DFT results

atomic S adsorbed on bare CoSi2(111), ending in a Si-Co-Si trilayer, surface coverage 0.91 /nm²; r2SCAN+rVV10 (remark: a bond of the surface opens); shortest bond from adsorbate S to surface Si 2.34 Å
atomic S adsorbed on bare C54-TiSi2(001), surface coverage 0.64 /nm²; rev-vdW-DF2 (remark: the thin slab distorts; the surface is metastable, as it has a lower form); shortest bond from adsorbate S to surface Si 2.25 Å
atomic sulfur on hydrogen-terminated silicon (100) (2×1) with one hydrogen per dimer atom, surface coverage 0.85 /nm²; r2SCAN+rVV10 (remark: a bond of the surface opens); shortest bond from adsorbate S to surface Si 2.16 Å